First-principles data

Within DFT-r2SCAN, ordered Mg0.875Zn0.125 (Fm-3m) (remark: doubtful: the k-mesh, or the interpolation on it, may be too coarse) is found to have an average DOS within approximately ±0.2 eV of the Fermi level of 0.433 states/eV per atom.
Within TM, VS (P-6m2) is found to have an average DOS within approximately ±0.2 eV of the Fermi level of 0.740 states/eV per atom and a mean Fermi speed of 3.553 10⁵ m/s.
LaAuNiZn (R3m) was studied in TM, where its average DOS within approximately ±0.2 eV of the Fermi level equals 0.581 states/eV per atom and its mean Fermi speed equals 4.681 10⁵ m/s.
Within HSE12s, As2SnZn (R3m) is found to have an average DOS within approximately ±0.2 eV of the Fermi level of 0.014 states/eV per atom and a total energy with respect to the I-42d structure of 46.41 meV atom⁻¹.
AsTi2 (P4/nmm) (on the lattice of Sc2As) was studied in optB86b-vdW, where its average DOS within approximately ±0.2 eV of the Fermi level equals 1.226 states/eV per atom.
PtAu2Zn3 (P4/mmm) (on the lattice of NiAu2Zn3) was studied in WC, where its average DOS within approximately ±0.2 eV of the Fermi level equals 0.313 states/eV per atom.
Within BEEF-vdW, Au4Sc (I4/m) is found to have an average DOS within approximately ±0.2 eV of the Fermi level of 0.324 states/eV per atom.
BaGaRh2 (R-3m) was studied in DFT-PBEsol, where its average DOS within approximately ±0.2 eV of the Fermi level equals 0.708 states/eV per atom, its mean Fermi speed equals 3.647 10⁵ m/s, its Hill shear modulus equals 27.60 GPa, its modulus of elasticity (Hill average) equals 73.90 GPa, its C11 equals 180.4 GPa and its C12 equals 93.91 GPa.
Within vdW-DF-cx, CuRh5 (P4/mmm) is found to have an average DOS within approximately ±0.2 eV of the Fermi level of 1.327 states/eV per atom.
Ga2LaSc (P4/mmm) (+1% uniaxial strain along [001]) was studied in DFT-HSE06, where its average DOS within approximately ±0.2 eV of the Fermi level equals 0.443 states/eV per atom and its mean Fermi speed equals 5.060 10⁵ m/s.
Within DFT-PBEsol, awaruite (FeNi3) (-3% uniaxial strain along [110]) is found to have an average DOS within approximately ±0.2 eV of the Fermi level of 0.742 states/eV per atom, a mean Fermi speed of 2.965 10⁵ m/s, a DOS spin polarization near EF of -57.81 %, a maximum spin magnetic moment on a single atom of 2.845 Bohr magnetons, an energy relative to the unstrained structure of 10.05 meV atom⁻¹ and a uniaxial stress σ (positive in tension) of -10.81 GPa. As measured, unstrained FeNi3 (Cu3Au type, Pm-3m) has an ordered moment of 2.99 μB (for Fe, ordered state).
GaPdSc (P-6m2) was studied in BEEF-vdW, where its average DOS within approximately ±0.2 eV of the Fermi level equals 0.617 states/eV per atom, its mean Fermi speed equals 4.233 10⁵ m/s, its Drude plasma energy ħω_p averaged over directions equals 4.322 eV, its free-carrier plasma energy in the ab plane equals 3.912 eV, its c-axis unscreened plasma energy equals 5.042 eV and its directionally averaged resistivity–mean free path product equals 13.23 10⁻¹⁶ Ω m².
GeNi5 (C2/m) was studied in DFT-r2SCAN, where its average DOS within approximately ±0.2 eV of the Fermi level equals 0.925 states/eV per atom, its DOS spin polarization near EF equals -54.53 % and its maximum spin magnetic moment on a single atom equals 0.486 Bohr magnetons.
MoNb (Imma) was studied in AM05, where its average DOS within approximately ±0.2 eV of the Fermi level equals 0.583 states/eV per atom, its mean Fermi speed equals 6.773 10⁵ m/s and its E − E(CsCl-type) equals 7.85 meV atom⁻¹.
Within r²SCAN+SOC, AuHfLu2 (P4/mmm) is found to have an average DOS within approximately ±0.2 eV of the Fermi level of 0.830 states/eV per atom and a mean Fermi speed of 3.372 10⁵ m/s.
CdSc4C2S (P-6m2) was studied in optPBE-vdW, where its average DOS within approximately ±0.2 eV of the Fermi level equals 0.624 states/eV per atom.
VCuZn6 (P4/mmm) was studied in HISS, where its average DOS within approximately ±0.2 eV of the Fermi level equals 0.297 states/eV per atom.
In2Ni3W (P4/mmm) was studied in HSEsol, where its average DOS within approximately ±0.2 eV of the Fermi level equals 0.433 states/eV per atom.
Within DFT-HSE06, CuPtSrZn (R3m) (+2.4% uniaxial strain along [1-100]) is found to have an average DOS within approximately ±0.2 eV of the Fermi level of 0.353 states/eV per atom, a mean Fermi speed of 7.142 10⁵ m/s, an energy relative to the unstrained structure of 3.184 meV atom⁻¹ and a uniaxial stress σ (positive in tension) of 1.905 GPa.
LuNi4Ga (F-43m) was studied in DFT-PBEsol, where its average DOS within approximately ±0.2 eV of the Fermi level equals 0.743 states/eV per atom, its Hill shear modulus equals 54.31 GPa, its modulus of elasticity (Hill average) equals 146.8 GPa, its C11 equals 224.4 GPa, its C12 equals 135.9 GPa and its C44 equals 62.29 GPa.
CSiSn (Cm) was studied in r²SCAN+SOC, where its average DOS within approximately ±0.2 eV of the Fermi level equals 0.244 states/eV per atom.
Within r²SCAN+rVV10, Ti3ReNi2 (P4/mmm) (-3% uniaxial strain along [100]) is found to have an average DOS within approximately ±0.2 eV of the Fermi level of 0.971 states/eV per atom and a uniaxial stress σ (positive in tension) of -6.523 GPa.
Within r²SCAN+rVV10, CSi3 (P2/m) is found to have an average DOS within approximately ±0.2 eV of the Fermi level of 0.172 states/eV per atom.
GeHfNi6 (P-6m2) was studied in r²SCAN+rVV10, where its average DOS within approximately ±0.2 eV of the Fermi level equals 0.471 states/eV per atom.
AgGeBi (P3m1) (on the lattice of AuGeBi) was studied in AM05, where its average DOS within approximately ±0.2 eV of the Fermi level equals 0.448 states/eV per atom and its mean Fermi speed equals 9.706 10⁵ m/s.
Within HSEsol, CoV (Pm-3m) is found to have an average DOS within approximately ±0.2 eV of the Fermi level of 0.247 states/eV per atom, a DOS spin polarization near EF of 58.19 % and a maximum spin magnetic moment on a single atom of 1.809 Bohr magnetons.
Al2AuBaGe (I4mm) was studied in r²SCAN+D3(BJ), where its average DOS within approximately ±0.2 eV of the Fermi level equals 0.276 states/eV per atom.
Within DFT-HSE06, AgGeSb (F-43m) is found to have an average DOS within approximately ±0.2 eV of the Fermi level of 0.135 states/eV per atom.
AgEuFSe (P4/nmm) (+1% uniaxial strain along [110]) was studied in SOGGA, where its average DOS within approximately ±0.2 eV of the Fermi level equals 2.515 states/eV per atom, its DOS spin polarization near EF equals 98.61 %, its maximum spin magnetic moment on a single atom equals 6.586 Bohr magnetons, its energy relative to the unstrained structure equals 0.432 meV atom⁻¹ and its uniaxial stress σ (positive in tension) equals 0.818 GPa.
Within DFT-PBEsol, CMo2P (P63/mmc) is found to have an average DOS within approximately ±0.2 eV of the Fermi level of 0.732 states/eV per atom, a Hill shear modulus of 89.09 GPa, a modulus of elasticity (Hill average) of 235.2 GPa, a C11 of 292.7 GPa, a C12 of 118.8 GPa and a C13 of 220.0 GPa.
Within rev-vdW-DF2, In2LaRh (Cmcm) is found to have an average DOS within approximately ±0.2 eV of the Fermi level of 0.556 states/eV per atom.
RuTa3W2 (P4/mmm) was studied in WC, where its average DOS within approximately ±0.2 eV of the Fermi level equals 0.537 states/eV per atom.